Computed values

gas-phase reaction TeMeI → TeMe + I / a collision-limit estimate on ωB97M(2)//PBE0-D3(BJ) (remark: not checked against measurements; spin-orbit coupling is treated only roughly) / log10 of an upper bound on the high-pressure rate constant in s⁻¹ (200 °C): -2.8 / log10 of an upper bound on the high-pressure rate constant in s⁻¹ (300 °C): 0.3 / log10 of an upper bound on the high-pressure rate constant in s⁻¹ (400 °C): 2.6
gas-phase reaction AlH3(NEtMe2) → AlH3 + NEtMe2 / a collision-limit estimate on ωB97M-V//PBE0-D3(BJ) (remark: not checked against measurements) / log10 of an upper bound on the high-pressure rate constant in s⁻¹ (200 °C): 3.2 / log10 of an upper bound on the high-pressure rate constant in s⁻¹ (300 °C): 5.7 / log10 of an upper bound on the high-pressure rate constant in s⁻¹ (400 °C): 7.5
gas-phase reaction InMe2(NCO) → InMe2 + NCO / a collision-limit estimate on CCSD(T)//PBE0-D3(BJ) (remark: not checked against measurements) / log10 of an upper bound on the high-pressure rate constant in s⁻¹ (200 °C): -26.6 / log10 of an upper bound on the high-pressure rate constant in s⁻¹ (300 °C): -18.7 / log10 of an upper bound on the high-pressure rate constant in s⁻¹ (400 °C): -13.2
the gas-phase reaction NbF4(NEt2) → NbF4 + NEt2 / a collision-limit estimate on ωB97M(2)//PBE0-D3(BJ) (remark: not checked against measurements) / log10 of an upper bound on the high-pressure rate constant in s⁻¹ (200 °C): -14.3 / log10 of an upper bound on the high-pressure rate constant in s⁻¹ (300 °C): -8.3 / log10 of an upper bound on the high-pressure rate constant in s⁻¹ (400 °C): -4.1
gas-phase reaction ZnCl(NMe2) → ZnCl + NMe2 / a collision-limit estimate on ωB97M(2)//PBE0-D3(BJ) (remark: not checked against measurements) / log10 of an upper bound on the high-pressure rate constant in s⁻¹ (200 °C): -13.0 / log10 of an upper bound on the high-pressure rate constant in s⁻¹ (300 °C): -7.5 / log10 of an upper bound on the high-pressure rate constant in s⁻¹ (400 °C): -3.6
the gas-phase reaction SiH3(NiPr2) → SiH2(NiPr2) + H / a collision-limit estimate on CCSD(T)//PBE0-D3(BJ) (remark: not checked against measurements) / log10 of an upper bound on the high-pressure rate constant in s⁻¹ (200 °C): -24.4 / log10 of an upper bound on the high-pressure rate constant in s⁻¹ (300 °C): -17.2 / log10 of an upper bound on the high-pressure rate constant in s⁻¹ (400 °C): -12.1
gas-phase reaction Rh(CO)4 → Rh(CO)3 + CO / a collision-limit estimate on ωB97M(2)//PBE0-D3(BJ) (remark: not checked against measurements) / log10 of an upper bound on the high-pressure rate constant in s⁻¹ (200 °C): 7.9 / log10 of an upper bound on the high-pressure rate constant in s⁻¹ (300 °C): 9.7 / log10 of an upper bound on the high-pressure rate constant in s⁻¹ (400 °C): 11.0
the gas-phase reaction [Cu(NMe2)]2 → 2 Cu(NMe2) / a collision-limit estimate on ωB97M(2)//PBE0-D3(BJ) (remark: not checked against measurements) / log10 of an upper bound on the high-pressure rate constant in s⁻¹ (200 °C): -10.1 / log10 of an upper bound on the high-pressure rate constant in s⁻¹ (300 °C): -4.9 / log10 of an upper bound on the high-pressure rate constant in s⁻¹ (400 °C): -1.3
gas-phase reaction [In(CF3)3]2 → 2 In(CF3)3 / a collision-limit estimate on PBE0-D3(BJ) (remark: not checked against measurements; the dimer is a loose pair; at the collision or kT/h limit) / log10 of an upper bound on the high-pressure rate constant in s⁻¹ (200 °C): 13.0
gas-phase reaction SiH3(OSiH3) → SiH3 + OSiH3 / a collision-limit estimate on ωB97M(2)//PBE0-D3(BJ) (remark: not checked against measurements) / log10 of an upper bound on the high-pressure rate constant in s⁻¹ (200 °C): -41.0 / log10 of an upper bound on the high-pressure rate constant in s⁻¹ (300 °C): -30.6 / log10 of an upper bound on the high-pressure rate constant in s⁻¹ (400 °C): -23.3
gas-phase reaction GaH2(OiPr) → GaH2 + OiPr / a collision-limit estimate on CCSD(T)//PBE0-D3(BJ) (remark: not checked against measurements) / log10 of an upper bound on the high-pressure rate constant in s⁻¹ (200 °C): -26.9 / log10 of an upper bound on the high-pressure rate constant in s⁻¹ (300 °C): -19.0 / log10 of an upper bound on the high-pressure rate constant in s⁻¹ (400 °C): -13.4
gas-phase reaction InH2(tBu) → InH2 + tBu / a collision-limit estimate on r2SCAN-D4//PBE0-D3(BJ) (remark: not checked against measurements) / log10 of an upper bound on the high-pressure rate constant in s⁻¹ (200 °C): -2.0 / log10 of an upper bound on the high-pressure rate constant in s⁻¹ (300 °C): 1.5 / log10 of an upper bound on the high-pressure rate constant in s⁻¹ (400 °C): 3.9